Relaxed structures from a DFT study of Mg at the coincidence interface of Mo(110) with N-terminated TiN(111)

They can include metastable forms and reference structures, such as a clean host or a free molecule. Learned potentials proposed many of the starting structures, and made any amorphous part.

A slab (MgMo82N52Ti39), relaxed in r2SCAN with the first 40 atoms held:
174
Lattice="7.2762 2.5725 0 -1.819 12.8626 0 0 0 32.88" pbc="T T F"
Ti 1.447 0.794 12.41
Ti 2.827 3.326 12.444
Ti 5.783 3.336 12.438
Ti 1.125 11.125 12.406
Ti 4.052 11.103 12.439
Ti 2.544 13.684 12.387
Ti 5.472 13.695 12.376
Ti -0.108 3.313 12.483
Ti 4.223 5.902 12.506
Ti -0.28 8.522 12.495
Ti 5.615 8.504 12.55
Ti 1.272 5.947 12.568
Ti 2.655 8.497 12.605
N 1.364 2.379 13.618
N 4.292 2.438 13.577
N 1.12 12.862 13.637
N 5.439 15.36 13.578
N 2.763 4.922 13.72
N 5.657 4.893 13.733
N -0.326 10.363 13.742
N 4.077 12.933 13.737
N -0.099 4.889 13.768
N 4.308 7.502 13.803
N 2.532 10.395 13.789
N 5.403 10.395 13.829
N 1.118 7.726 13.937
Mo 1.327 3.854 15.044
Mo 4.039 3.883 15.068
Mo 5.771 6.43 15.09
Mo 2.882 6.502 15.072
Mo 1.113 11.383 15.127
Mo 5.624 13.909 15.115
Mo 2.06 1.147 15.241
Mo 6.667 3.719 15.226
Mo -0.511 8.806 15.199
Mo 3.935 11.397 15.161
Mo 2.918 13.994 15.183
Mo 0.17 6.25 15.302
Mo 4.79 8.903 15.285
Mo 2.164 9.014 15.379
N 1.363 2.516 6.519
N 4.303 2.508 6.507
N 5.698 5.094 6.538
N -0.303 10.194 6.533
N 1.09 12.778 6.503
N 4.032 12.771 6.515
N 5.425 15.36 6.5
N -0.176 5.085 6.577
N 2.76 5.092 6.558
N 1.231 7.635 6.587
N 4.165 7.645 6.587
N 2.636 10.193 6.555
N 5.572 10.198 6.574
Ti -0.105 1.63 7.283
Ti 2.834 1.625 7.273
Ti 1.299 4.21 7.331
Ti 4.235 4.208 7.304
Ti -0.384 11.911 7.28
Ti 2.557 11.912 7.297
Ti 5.498 11.915 7.321
Ti 3.952 14.485 7.273
Ti -0.235 6.781 7.385
Ti 2.702 6.784 7.379
Ti 5.639 6.786 7.36
Ti 1.163 9.346 7.35
Ti 4.104 9.349 7.372
N 1.432 0.797 8.807
N 2.819 3.378 8.849
N 5.766 3.375 8.823
N 1.159 11.055 8.845
N 2.554 13.647 8.806
N 5.497 13.635 8.82
N -0.118 3.372 8.877
N 1.287 5.933 8.917
N 4.218 5.938 8.901
N -0.246 8.485 8.899
N 2.691 8.491 8.92
N 5.625 8.498 8.921
N 4.093 11.053 8.874
Ti 1.372 2.463 9.946
Ti 5.44 15.338 9.95
Ti 4.321 2.474 9.951
Ti 5.705 5.047 9.967
Ti 2.76 5.055 10.002
Ti -0.302 10.2 9.985
Ti 2.643 10.196 10.017
Ti 1.106 12.768 9.954
Ti 4.035 12.773 9.964
Ti -0.168 5.066 10.06
Ti 1.248 7.634 10.095
Ti 4.176 7.642 10.089
Ti 5.591 10.204 10.05
N -0.066 1.634 11.197
N 2.874 1.64 11.173
N 4.272 4.203 11.226
N -0.345 11.934 11.176
N 2.589 11.936 11.207
N 5.526 11.935 11.243
N 3.993 14.505 11.169
N 1.329 4.203 11.273
N -0.211 6.778 11.333
N 2.729 6.773 11.337
N 5.67 6.769 11.3
N 1.194 9.359 11.295
N 4.12 9.353 11.33
Mo 2.978 2.506 17.343
Mo 5.728 2.487 17.339
Mo 0.258 2.51 17.374
Mo 2.1 5.071 17.384
Mo 4.805 5.094 17.383
Mo -0.625 12.75 17.378
Mo 2.092 12.758 17.408
Mo 4.812 12.759 17.42
Mo -0.649 5.049 17.472
Mo 1.174 7.624 17.496
Mo 3.906 7.618 17.48
Mo 0.25 10.204 17.451
Mo 2.994 10.227 17.52
Mo 5.715 10.215 17.49
Mo 2.082 1.202 19.616
Mo 1.193 3.764 19.641
Mo 3.921 3.767 19.622
Mo 6.639 3.773 19.613
Mo 5.732 6.332 19.65
Mo -1.581 11.5 19.646
Mo 2.973 14.062 19.641
Mo 0.271 6.329 19.673
Mo 2.998 6.34 19.67
Mo -0.66 8.915 19.682
Mo 2.071 8.921 19.702
Mo 4.81 8.914 19.702
Mo 1.145 11.498 19.67
Mo 3.881 11.497 19.681
Mo 0.268 2.472 21.858
Mo 2.987 2.482 21.873
Mo 5.703 2.477 21.881
Mo 2.096 5.048 21.871
Mo 4.819 5.05 21.865
Mo -0.638 5.059 21.887
Mo 1.177 7.634 21.906
Mo 3.907 7.628 21.893
Mo 0.253 10.221 21.902
Mo 2.983 10.208 21.897
Mo 5.722 10.202 21.89
Mo -0.661 12.78 21.882
Mo 2.063 12.784 21.885
Mo 4.795 12.778 21.884
Mo 2.1 1.185 24.122
Mo 1.168 3.763 24.1
Mo 3.896 3.767 24.125
Mo 6.618 3.767 24.105
Mo 0.282 6.332 24.122
Mo 2.999 6.338 24.128
Mo 5.733 6.338 24.106
Mo -0.661 8.916 24.121
Mo 2.068 8.916 24.135
Mo -1.568 11.498 24.099
Mo 3.875 11.509 24.102
Mo 2.978 14.056 24.123
Mo 4.787 8.928 24.154
Mo 1.178 11.479 24.16
Mo 0.277 2.487 26.231
Mo 5.776 2.491 26.195
Mo 2.984 2.565 26.209
Mo 2.089 5.037 26.241
Mo -0.617 5.051 26.244
Mo 4.835 5.074 26.243
Mo 3.937 7.545 26.238
Mo 1.185 7.656 26.249
Mo 0.045 10.193 26.206
Mo 5.782 10.159 26.22
Mo 4.816 12.739 26.206
Mo -0.701 12.767 26.207
Mg 2.914 10.305 26.607

A slab (MgMo83N52Ti39), relaxed in r2SCAN with the first 40 atoms held:
175
Lattice="7.2762 2.5725 0 -1.819 12.8626 0 0 0 32.88" pbc="T T F"
Ti 1.447 0.794 12.41
Ti 2.827 3.326 12.444
Ti 5.783 3.336 12.438
Ti 1.125 11.125 12.406
Ti 4.052 11.103 12.439
Ti 2.544 13.684 12.387
Ti 5.472 13.695 12.376
Ti -0.108 3.313 12.483
Ti 4.223 5.902 12.506
Ti -0.28 8.522 12.495
Ti 5.615 8.504 12.55
Ti 1.272 5.947 12.568
Ti 2.655 8.497 12.605
N 1.364 2.379 13.618
N 4.292 2.438 13.577
N 1.12 12.862 13.637
N 5.439 15.36 13.578
N 2.763 4.922 13.72
N 5.657 4.893 13.733
N -0.326 10.363 13.742
N 4.077 12.933 13.737
N -0.099 4.889 13.768
N 4.308 7.502 13.803
N 2.532 10.395 13.789
N 5.403 10.395 13.829
N 1.118 7.726 13.937
Mo 1.327 3.854 15.044
Mo 4.039 3.883 15.068
Mo 5.771 6.43 15.09
Mo 2.882 6.502 15.072
Mo 1.113 11.383 15.127
Mo 5.624 13.909 15.115
Mo 2.06 1.147 15.241
Mo 6.667 3.719 15.226
Mo -0.511 8.806 15.199
Mo 3.935 11.397 15.161
Mo 2.918 13.994 15.183
Mo 0.17 6.25 15.302
Mo 4.79 8.903 15.285
Mo 2.164 9.014 15.379
Mg 1.422 0.793 5.258
N 1.383 2.438 6.472
N 4.311 2.5 6.527
N 2.763 5.075 6.545
N 2.631 10.213 6.546
N -1.795 12.819 6.468
N 1.037 12.828 6.459
N 4.028 12.788 6.502
N -0.163 5.072 6.565
N 5.724 5.081 6.557
N 1.234 7.637 6.582
N 4.168 7.644 6.583
N -0.303 10.218 6.555
N 5.575 10.202 6.57
Ti 1.303 4.202 7.319
Ti 4.234 4.22 7.341
Ti 2.556 11.918 7.289
Ti 5.493 11.9 7.346
Ti 3.973 14.486 7.295
Ti -0.143 1.662 7.426
Ti 2.894 1.656 7.437
Ti -0.23 6.778 7.395
Ti 2.702 6.782 7.389
Ti 5.638 6.8 7.382
Ti 1.172 9.336 7.374
Ti 4.103 9.349 7.382
Ti -0.371 11.857 7.424
N 1.44 0.799 8.836
N -0.105 3.356 8.849
N 2.824 3.368 8.822
N 5.779 3.369 8.811
N 1.15 11.075 8.82
N 4.085 11.066 8.845
N 5.491 13.649 8.803
N 2.556 13.652 8.78
N 1.287 5.923 8.887
N 4.218 5.931 8.881
N -0.25 8.487 8.879
N 2.684 8.497 8.893
N 5.624 8.493 8.895
Ti 1.377 2.478 9.995
Ti 4.34 2.502 9.995
Ti 2.758 5.058 10.015
Ti 5.697 5.069 10.011
Ti -0.303 10.19 10.017
Ti 2.636 10.2 10.024
Ti 1.112 12.782 9.987
Ti 4.034 12.783 9.975
Ti 5.446 15.357 9.989
Ti -0.17 5.061 10.063
Ti 1.242 7.628 10.097
Ti 4.169 7.644 10.096
Ti 5.586 10.2 10.058
N -0.067 1.638 11.21
N 2.879 1.643 11.186
N 4.268 4.208 11.235
N -0.341 11.934 11.186
N 2.593 11.934 11.21
N 5.524 11.932 11.243
N 3.996 14.502 11.18
N 1.327 4.209 11.275
N -0.215 6.779 11.329
N 2.726 6.775 11.333
N 5.669 6.775 11.3
N 1.195 9.356 11.293
N 4.115 9.354 11.325
Mo 2.981 2.504 17.338
Mo 5.729 2.487 17.34
Mo 0.258 2.51 17.375
Mo 2.099 5.072 17.388
Mo 4.807 5.09 17.383
Mo -0.623 12.754 17.374
Mo 2.095 12.761 17.407
Mo 4.816 12.761 17.417
Mo -0.645 5.047 17.469
Mo 1.177 7.621 17.494
Mo 3.909 7.617 17.485
Mo 0.255 10.206 17.453
Mo 3 10.227 17.52
Mo 5.72 10.214 17.493
Mo 2.084 1.204 19.626
Mo 1.201 3.769 19.638
Mo 3.923 3.772 19.626
Mo 6.642 3.774 19.618
Mo 2.978 14.067 19.646
Mo 0.275 6.335 19.682
Mo 3.009 6.338 19.664
Mo 5.74 6.334 19.656
Mo -0.659 8.913 19.678
Mo 2.079 8.918 19.695
Mo 4.817 8.908 19.697
Mo -1.579 11.499 19.652
Mo 1.146 11.496 19.663
Mo 3.883 11.5 19.679
Mo 0.261 2.481 21.862
Mo 2.983 2.485 21.877
Mo 5.71 2.479 21.883
Mo 2.093 5.043 21.887
Mo -0.636 5.052 21.891
Mo 4.814 5.052 21.866
Mo 1.182 7.626 21.896
Mo 3.91 7.625 21.898
Mo 0.267 10.215 21.884
Mo 2.996 10.205 21.889
Mo 5.724 10.213 21.903
Mo -0.652 12.784 21.865
Mo 2.086 12.801 21.882
Mo 4.816 12.788 21.886
Mo 2.106 1.183 24.103
Mo 1.194 3.774 24.111
Mo 3.939 3.759 24.127
Mo 6.642 3.787 24.051
Mo 0.27 6.342 24.139
Mo 3.005 6.342 24.14
Mo 5.746 6.342 24.15
Mo -0.66 8.913 24.117
Mo 4.81 8.912 24.145
Mo -1.577 11.521 24.121
Mo 1.16 11.482 24.062
Mo 3.867 11.507 24.134
Mo 2.993 14.065 24.147
Mo 2.067 8.917 24.156
Mo 0.358 2.43 26.231
Mo 3.068 2.568 26.188
Mo 4.879 5.048 26.212
Mo 2.114 5.06 26.235
Mo 2.93 10.213 26.215
Mo 5.696 10.197 26.236
Mo 0.17 10.25 26.237
Mo 4.743 12.679 26.201
Mo -0.631 5.045 26.26
Mo 1.171 7.638 26.259
Mo 3.91 7.627 26.258
Mo 0.597 12.751 26.402
Mo 5.362 15.373 26.407
